Calculations on Ir2La6O (P21/c) with r²SCAN yield a heat of formation of -1.13 eV per atom.
Calculations on rhombohedral I3Sb (0001) (3 I termination above 2 Sb) with r2SCAN+rVV10 yield a calculated forbidden gap width at the crystal surface of 2.25 eV.
Calculations on the (001) surface of Ba2Sn (Pnma) (ending in Ba over Sn) with r²SCAN yield a specific surface energy of 0.45 J m⁻².
With r²SCAN, we obtain for the (100) surface of MgSn2O3 (Pnma) (ending in O over O and Sn) an O surface-atom displacement along the outward normal, referenced to the slab center of -0.26 Å.
With r²SCAN, we obtain for β′-AgZn (111) (half a plane of Ag termination above Zn) a work function of 4.26 eV.
With r2SCAN with HSE06 band edges, we obtain for Al(Si) in AsPSiZn (I212121) (in the growth that favours it most) an E_form (EF at midgap) of 0.00 eV.
Calculations on F(O) in C10H12CdN4O4 (P-1) (site 2i at 0.13 0.29 0.89) with r2SCAN+rVV10 with HSE06 band edges yield a (0/+) defect level above the top of the valence band of 3.08 eV, a (0/+) defect level below the bottom of the conduction band of 1.85 eV, a (−/0) defect level above the top of the valence band of 3.19 eV and a (−/0) defect level below the bottom of the conduction band of 1.75 eV.
Calculations on C on O's site next to Nb on Zr's site in monoclinic ZrO2 (P21/c) with HSE (remark: shallow levels aren't counted) yield a lowest stable charge state of -2 e.
With r2SCAN with HSE06 band edges, we obtain for Be vacancy in ZnBe3Te4 (P-43m) a zero-phonon energy for electron capture at a centre of charge -1 of 1.89 eV, an E_rel (e⁻ capture at q = -1) of 0.12 eV, a peak photon energy emitted if electron capture by the -1 charge state is radiative of 1.77 eV and a free-to-bound emission linewidth at 300 K (electron capture in charge state -1) of 0.18 eV.
With r2SCAN with HSE06 band edges, we obtain for H(i) in Cd2GeP4Sn (I-4) (in the growth that favours it most) (remark: further charges may be stable) an E_form (EF at midgap) of 1.25 eV.
With r2SCAN+rVV10, we obtain for Ba6Br3SbTe2 (C2/m) a closest Ba–Sb contact distance of 3.36 Å, a closest Ba–Br contact distance of 3.41 Å and a closest Ba–Te contact distance of 3.42 Å.
With r²SCAN, we obtain for GaLaOSe2 (110) (Pca21) (LaSe termination above Ga) a scalar surface stress ½ Tr f (positive if tensile) of -0.6 N/m.
Calculations on MgSnTb (101) (I4/mmm) (half a plane of Mg termination above Tb) with r²SCAN yield a scalar surface stress ½ Tr f (positive if tensile) of 0.4 N/m.
With r²SCAN, we obtain for Rh6SiZn5 (001) (Immm) (Zn termination above Rh2Zn) a scalar surface stress ½ Tr f (positive if tensile) of 2.1 N/m.
Calculations on Ni(Ge) in Ag2GeHgS2Te2 (C2) with r2SCAN+rVV10 with HSE06 band edges (remark: further charges may be stable) yield a number of singly occupied orbitals in the 0 charge state of 2 and a number of singly occupied orbitals in the -2 charge state of 2.
With HSE, we obtain for As2O11Te3 (010) (P-1) (O (out of AsTeO) termination above O, O, AsTe (out of AsTeO) and O, from the bulk band edges) an ionization potential (IP) of 8.09 eV.
Calculations on F on O's site next to Sn on Hf's site in monoclinic HfO2 (P21/c) with HSE yield a net magnetic moment of the defect with charge +1 of 0 μB and a net magnetic moment of the defect with charge -1 of 0 μB.
Calculations on AsGa4Sb3 (001) (I-42m) (half a plane of Sb termination above 2 Ga, from the bulk band edges) with HSE yield an ionization potential (IP) of 4.96 eV.
With r2SCAN with HSE06 band edges, we obtain for Li(Mg) in Mg5SSe4 (Immm) (site 2a at 0 0 0) (remark: further charges may be stable) a (−/0) defect level above the top of the valence band of 0.04 eV and a (−/0) defect level below the bottom of the conduction band of 2.65 eV.
With r2SCAN with HSE06 band edges, we obtain for Sn(Bi) in Bi2BrNdO4 (P4/mmm) a photoluminescence linewidth at 300 K for recombination of a valence-band hole with the defect in charge state -1 of 0.53 eV.
Calculations on N on O's site in Na2Ga2GeO6 (C2/m) (site 4i at 0.25 0 0.31) with HSE yield a (0/+) defect level above the top of the valence band of 0.92 eV, a (0/+) defect level below the bottom of the conduction band of 4.23 eV, a (−/0) defect level above the top of the valence band of 2.21 eV and a (−/0) defect level below the bottom of the conduction band of 2.94 eV.
With r2SCAN with HSE06 band edges, we obtain for Vac(Zn) in 15R-SZn (R3m) (site 3a at 0 0 0, in the growth that favours it most) (remark: further charges may be stable) a defect formation energy at the valence band maximum (q = +2) of 1.64 eV, a defect formation energy at the valence band maximum (q = +1) of 2.54 eV, a defect formation energy at the valence band maximum (q = 0) of 2.70 eV, a defect formation energy at the valence band maximum (q = -1) of 3.17 eV and a defect formation energy at the valence band maximum (q = -2) of 4.50 eV.
Calculations on C(As) in AsBaFZn (P4/nmm) with r2SCAN with HSE06 band edges (remark: further charges may be stable) yield a (−/0) defect level above the top of the valence band of 0.47 eV and a (−/0) defect level below the bottom of the conduction band of 0.53 eV.
With r2SCAN with HSE06 band edges, we obtain for C on O's site in La2O2(SO4) (C2/c) (site 8f at 0.09 0.37 0.79) (remark: further charges may be stable) a (2+/4+) defect level above the top of the valence band of 1.99 eV, a (2+/4+) defect level below the bottom of the conduction band of 4.80 eV, a (−/2+) defect level above the top of the valence band of 3.14 eV, a (−/2+) defect level below the bottom of the conduction band of 3.65 eV, a (2−/−) defect level above the top of the valence band of 3.58 eV and a (2−/−) defect level below the bottom of the conduction band of 3.22 eV.